According to GGA-PBEsol, magnesium at the Σ13 (510)[001] symmetric tilt boundary of body-centered cubic Mo (solute concentration at the boundary of 1 atom/0.76 nm²) (remark: the same calculation in r2SCAN missed its lab check) has a segregation energy from a substitutional site in bulk Mo (negative if bound) (most stable site) of -0.77 eV.
According to r²SCAN, an O atom (bonded to 3 Ga; 2.76 Å from the defect) at interstitial H (charge -1; as a hydroxyl; nearest metals Ga at 2.5 Å, In at 2.5 Å, Ga at 2.5 Å, Ga at 2.8 Å and In at 2.9 Å) in amorphous ternary oxide containing indium and gallium in a mole ratio of 1 to 5 (remark: not checked against measurements; a learned potential made the glass; metals trap two of the electrons, and in HSE06 such forms are almost never as stable as charge +1; without the cell's charged background, about 0.2 eV higher per unit of positive charge; with the core hole its sign may differ) has an initial-state O 1s binding-energy shift (relative to its element's mean in the defect-free film) of -0.18 eV and an initial-state O 1s binding-energy shift (relative to the same atom without the defect) of 0.32 eV.
At the r2SCAN+rVV10 level, the reaction GeH2(g) → GeH2* (addition to dangling bonds; the Ge atom bridges the two sites) at neighbouring atoms of two dimers in one row (bare Ge and bare Ge) on clean Ge(001)-2×1 (2.56 nm² cell) (remark: not checked against measurements) shows a reaction energy (from the separated reactants to the product) of -2.55 eV.
According to harmonic transition-state theory on r2SCAN+rVV10//rev-vdW-DF2, N2O* dissociation to NO* + N* at the (111) surface of rhodium (remark: the same calculation in rev-vdW-DF2 missed its lab check on barriers; the slab's lower magnetic state isn't used) has a log10 of the forward rate constant in s⁻¹ (200 °C) of 11.2, a log10 of the forward rate constant in s⁻¹ (300 °C) of 11.4, a log10 of the forward rate constant in s⁻¹ (400 °C) of 11.6, a log10 of the backward rate constant in s⁻¹ (300 °C, per site at unit coverages) of -6.3 and a log10 of the reaction probability per collision from the gas (300 °C) of 0.0.
According to r²SCAN, HfO2, tetragonal, S.G. P42/nmc, cation sites 12.5% La and 12.5% Nb (zero external stress, random alloy modelled by one Hf24La4Nb4O64 SQS) (remark: the same calculation in r2SCAN+rVV10 missed its lab check; the tetragonal cell is distorted, and is tetragonal only on average) has a mean static permittivity (at fixed strain) of 29.2, a lowest principal static permittivity (at fixed strain) of 20.0, a middle principal static permittivity (at fixed strain) of 30.5 and a highest principal static permittivity (at fixed strain) of 37.2.
According to r2SCAN+rVV10//rev-vdW-DF2, Al(C2H5)(acac) on Al/Rh-terminated RhAl(110) (acac: acetylacetonate) (remark: the same calculation in rev-vdW-DF2 missed its lab check) has a formation energy (against Al(s), CH4(g), H2O(g) and H2(g)) of 3.41 eV.
According to transition-state theory on rev-vdW-DF2//r2SCAN+rVV10, the reaction GaMe3 → C3H8Ga* + H* (by C-H scission, on the surface's metal atoms; GaMe3 = trimethylgallium) on bare TiN(100) (1.16 nm² cell, gas at 10 Pa) (remark: this method missed its lab check on sticking probabilities; assumes that the H is carried off) has a log10 of the net rate per site in s⁻¹, ignoring competing reactions (150 °C) of -8.6, a log10 of the net rate per site in s⁻¹, ignoring competing reactions (250 °C) of -7.3, a log10 of the net rate per site in s⁻¹, ignoring competing reactions (350 °C) of -6.5 and a log10 of the net rate per site in s⁻¹, ignoring competing reactions (450 °C) of -5.8.
At the LDA level, Zr-substituted perovskite SrTiO3 (1 Zr on Ti sites per 4 formula units) ((111) film at +2% biaxial strain, space group P1, pseudocubic axes a ≤ b ≤ c, single domain at 0 K and fixed strain) (remark: the same calculation in r2SCAN+rVV10 missed its lab check; for one orientation of the dopants; seems to include a switch that may be irreversible; the cell is polar, so this may be a frozen ferroelectric's response; r2SCAN+rVV10 missed a lab check of how strain shifts anatase's soft mode; omits the quantum motion that keeps real SrTiO3 non-polar) shows a polarization induced by 1 MV/cm (normal to the film, in the softer sense) of 17.28 μC/cm² and an energy density stored at 1 MV/cm (normal to the film, in the softer sense) of 6.92 J/cm³.